First-principles data

Crystal  Symmetry  System  Method  Result
NiPS₄  C2/m  -  rVV10  net moment 0.15 μB per atom
chalcopyrite MgSiN₂(110) surface  I4̄2d  6.5 Å thick  MACE-MPA-0+D3(BJ) (machine-learned potential)  surface energy 2.70 J/m²